Crystal, Functional, Remark, Result
single Rh atom on free-standing graphene with a C monovacancy, rev-vdW-DF2 on r2SCAN+rVV10 geometries, not checked against measurements; leaving the opening costs more, barrier to pass through the sheet from where it lands 3.67 eV
one Pb atom on free-standing monolayer 1H-NbS2 with one S vacancy in the upper face, RPBE on rev-vdW-DF2 geometries, not checked against measurements, barrier to pass through the sheet from where it lands (from above) 5.10 eV; barrier to pass through the sheet from where it lands (from below) 5.10 eV
one Ti atom on free-standing pristine monolayer 1T-ZrS2, r2SCAN+rVV10, not checked against measurements; assumes that the spin changes freely, barrier to pass through the sheet from where it lands 2.89 eV
Al single atom on freestanding 1H-MoS₂ (monolayer) with a 21.8° tilt grain boundary of 5-7 dislocation cores and S-S bonds, RPBE on r2SCAN+rVV10 geometries, "not checked against measurements; a trap on the path costs more to leave; the highest hop lies on one face, not in the crossing; leaving the opening costs more", barrier to pass through the sheet from where it lands 0.30 eV
lone Ti atom on a substrate-free pristine GaS single layer, HSE06+rVV10 on r2SCAN+rVV10 geometries, "not checked against measurements; a trap on the path costs more to leave; the highest hop lies on one face, not in the crossing", barrier to pass through the sheet from where it lands 0.02 eV
single Hf atom on freestanding 1T-ZrS₂ monolayer with one S vacancy in the top S layer, rev-vdW-DF2 on r2SCAN+rVV10 geometries, not checked against measurements; may not be converged; a trap on the path costs more to leave; assumes that the spin changes freely, barrier to pass through the sheet from where it lands (from above) 1.11 eV; barrier to pass through the sheet from where it lands (from below) 1.71 eV
one Ag atom on free-standing pristine monolayer 1T-SnS2, RPBE on r2SCAN+rVV10 geometries, not checked against measurements, barrier to pass through the sheet from where it lands 2.65 eV
"single Bi atom on defective monolayer h-BN (free-standing, single N vacancy)", rev-vdW-DF2 on r2SCAN+rVV10 geometries, not checked against measurements, barrier to pass through the sheet from where it lands (from above) 7.67 eV; barrier to pass through the sheet from where it lands (from below) 7.66 eV
lone Sn atom on a free-standing graphene membrane with a 21.8° tilt grain boundary consisting of pentagons and heptagons, HSE06+rVV10 on r2SCAN+rVV10 geometries, not checked against measurements, barrier to pass through the sheet from where it lands 8.03 eV
single Mo adatom on suspended single-layer 1H-MoS₂ in which one vertical S pair is replaced by O, RPBE on r2SCAN+rVV10 geometries, not checked against measurements; a trap on the path costs more to leave; assumes that the spin changes freely, barrier to pass through the sheet from where it lands 2.29 eV
lone Pt atom on a substrate-free pristine GaSe single layer, HSE06+rVV10 on r2SCAN+rVV10 geometries, not checked against measurements; a trap on the path costs more to leave, barrier to pass through the sheet from where it lands 0.59 eV
"one Bi atom on free-standing monolayer 1H-MoS2 with a 21.8° tilt boundary of pentagons and heptagons, with Mo-Mo bonds", HSE06+rVV10 on r2SCAN+rVV10 geometries, not checked against measurements, barrier to pass through the sheet from where it lands 3.49 eV
single W atom on freestanding monolayer h-BN with a tetravacancy (one N and its three nearest neighbours missing), rev-vdW-DF2 on r2SCAN+rVV10 geometries, not checked against measurements; leaving the opening costs more; this method shows no barrier at that structure, barrier to pass through the sheet from where it lands -0.07 eV
one W atom on a free-standing pristine WS₂ monolayer with the trigonal prismatic 1H structure, HSE06+rVV10 on r2SCAN+rVV10 geometries, not checked against measurements; a trap on the path costs more to leave; assumes that the spin changes freely, barrier to pass through the sheet from where it lands 2.18 eV
single Cr atom on freestanding monolayer 1H-WSe₂ with one W and three adjacent Se atoms removed from the upper face, r2SCAN+rVV10, not checked against measurements; leaving the opening costs more, barrier to pass through the sheet from where it lands (from above) 0.14 eV; barrier to pass through the sheet from where it lands (from below) 0.01 eV
one Cr atom on substrate-free monolayer 1H-MoTe₂ with an isolated O_Te point defect in the top Te sublayer, rev-vdW-DF2 on r2SCAN+rVV10 geometries, not checked against measurements; a trap on the path costs more to leave; assumes that the spin changes freely, barrier to pass through the sheet from where it lands (from above) 1.10 eV; barrier to pass through the sheet from where it lands (from below) 0.68 eV
lone Cr atom on a free-standing graphene membrane with a 21.8° tilt grain boundary consisting of pentagons and heptagons, rev-vdW-DF2 on r2SCAN+rVV10 geometries, not checked against measurements, barrier to pass through the sheet from where it lands 4.41 eV
single Pd atom on freestanding monolayer 1H-MoS₂ with one Mo and three adjacent S atoms removed from the upper face, RPBE on r2SCAN+rVV10 geometries, not checked against measurements; assumes that the spin changes freely; leaving the opening costs more, barrier to pass through the sheet from where it lands (from above) 0.76 eV; barrier to pass through the sheet from where it lands (from below) 0.04 eV
one Rh atom on free-standing monolayer 1T-PtSe2 with one Pt vacancy, rev-vdW-DF2 on r2SCAN+rVV10 geometries, "not checked against measurements; may not be converged; a trap on the path costs more to leave; from below, a trap on the path costs more to leave; leaving the opening costs more", barrier to pass through the sheet from where it lands (from above) 0.02 eV; barrier to pass through the sheet from where it lands (from below) 2.85 eV
one Ni atom on free-standing monolayer 1H-MoSe2 with two neighbouring empty Se columns, RPBE on r2SCAN+rVV10 geometries, not checked against measurements; leaving the opening costs more, barrier to pass through the sheet from where it lands 0.42 eV
lone Ni atom on a substrate-free pristine GaSe single layer, rev-vdW-DF2 on r2SCAN+rVV10 geometries, not checked against measurements; a trap on the path costs more to leave, barrier to pass through the sheet from where it lands 0.59 eV
"one Co atom on free-standing monolayer h-BN with a single B vacancy, at 2% biaxial tension", HSE06+rVV10 on r2SCAN+rVV10 geometries, not checked against measurements; leaving the opening costs more, barrier to pass through the sheet from where it lands 0.13 eV
single Sb atom on freestanding 1H-MoTe₂ monolayer with one Te vacancy in the top Te layer, HSE06+rVV10 on r2SCAN+rVV10 geometries, not checked against measurements, barrier to pass through the sheet from where it lands (from above) 5.56 eV; barrier to pass through the sheet from where it lands (from below) 1.87 eV
single Li atom on free-standing graphene with a six-atom hole (one ring), r2SCAN+rVV10, "not checked against measurements; the atom falls into the opening, which then holds it; leaving the opening costs more", barrier to pass through the sheet from where it lands 0.00 eV
one Zn atom on free-standing graphene with a six-atom hole (one ring) whose 6 rim atoms each carry one H, rev-vdW-DF2 on r2SCAN+rVV10 geometries, not checked against measurements, barrier to pass through the sheet from where it lands 1.99 eV
lone In atom on a substrate-free pristine 1T-SnS₂ single layer, HSE06+rVV10 on r2SCAN+rVV10 geometries, not checked against measurements; may not be converged, barrier to pass through the sheet from where it lands 3.65 eV; barrier to pass through the sheet from its deepest site 3.85 eV
lone Li atom on a substrate-free pristine 1T-TiS₂ single layer, r2SCAN+rVV10, not checked against measurements, barrier to pass through the sheet from where it lands 3.28 eV
"one Zn atom on free-standing monolayer 1H-MoS2 with a 21.8° tilt boundary of pentagons and heptagons, with Mo-Mo bonds", HSE06+rVV10 on r2SCAN+rVV10 geometries, not checked against measurements; leaving the opening costs more, barrier to pass through the sheet from where it lands 0.91 eV
one K atom on free-standing monolayer 1H-WSe2 with one Se vacancy in the upper face, HSE06+rVV10 on r2SCAN+rVV10 geometries, not checked against measurements, barrier to pass through the sheet from where it lands (from above) 8.48 eV; barrier to pass through the sheet from where it lands (from below) 7.94 eV
Sn single atom on free-standing 1L 1T-PtSe₂ with one V_Pt, HSE06+rVV10 on r2SCAN+rVV10 geometries, "not checked against measurements; may not be converged; the atom pulls one of the sheet's from its place; a trap on the path costs more to leave; from below, a trap on the path costs more to leave; assumes that the spin changes freely; leaving the opening costs more", barrier to pass through the sheet from where it lands (from above) 1.12 eV; barrier to pass through the sheet from where it lands (from below) 1.13 eV
single Au atom adsorbed on a free-standing 1H-MoS₂ monolayer containing one substitutional Nb at one Mo site, HSE06+rVV10 on r2SCAN+rVV10 geometries, not checked against measurements, barrier to pass through the sheet from where it lands 5.92 eV
lone Pd atom on a substrate-free pristine 1T-HfS₂ single layer, RPBE on r2SCAN+rVV10 geometries, not checked against measurements; may not be converged, barrier to pass through the sheet from where it lands 2.74 eV